r2SCAN+rVV10 gives SrGeSe2 (Pmc2_1) a bulk modulus of 43 GPa.

DFT (r2SCAN) gives Ga3Fe3Mn2 (Cmmm) a shear modulus of 63 GPa and a Young's modulus of 163 GPa.

DFT (r2SCAN) gives a (0001)-oriented Os surface (P6_3/mmc) a surface energy of 3.22 J/m2.

DFT (r2SCAN) predicts that Fe8N (I4/mmm) has a bulk modulus of 191 GPa.

DFT (r2SCAN) gives a (110)-oriented AlOs surface (Pm-3m) a surface energy of 2.65 J/m2.

DFT (r2SCAN) gives Zn8Cu4Sc (I4/mmm) a density of 7.61 g/cm³, an energy above competing phases of -3 meV/atom, a cohesive energy of 2.61 eV/atom and a states at Fermi level of 0.40 per eV per atom.

r2SCAN+U predicts that V2TiO7 (Pa-3) has a volume of 15.8 Å³/atom.

DFT (r2SCAN) gives the (210) surface of HfRhGe (Pnma) an adsorption energy of H2O by r2SCAN of -1.08 eV, an adsorption energy of NH3 by r2SCAN of -1.36 eV and an adsorption energy of H2O less that of NH3 by r2SCAN of 0.276 eV.

DFT (r2SCAN) gives the (0001) surface of TiTaAlC (P-3m1) a surface energy of 2.39 J/m2.

hybrid DFT (HSE06) predicts that TlPbCuAs2S5 (P-1) has a theoretical band gap of 2.12 eV.

RPBE predicts that a (103)-oriented Cu2SrGe2 surface (I4/mmm) has an adsorption energy of H by RPBE of 0.02 eV, an adsorption energy of CH3 by RPBE of 0.81 eV and an adsorption energy of H less that of CH3 by RPBE of -0.79 eV.

an optimally tuned hybrid with spin-orbit coupling gives ordered CdTe0.25Se0.75 (Pmm2) a theoretical band gap of 1.57 eV.

DFT (r2SCAN) predicts that KZnGaF6 (P312) has a share of the equilibrium shape on {0001} of 10.5 %.

derived from HSE06, and from the study of self-trapping (r2SCAN, with the carrier's self-interaction removed), with any spin-orbit correction predicts that LiSi2N3 (Cmc2_1) has a theoretical band gap, with any spin-orbit shift, less the depth of the self-trapped electron's level of 3.73 eV.

DFT (r2SCAN) predicts that a (010)-oriented Ir8As23Se surface (Pm) has a surface energy of 1.01 J/m2.

PBE0 gives ordered Ba2Hf0.875Ti0.125O4 (P4/mmm) a net moment of 0.00 μB/atom.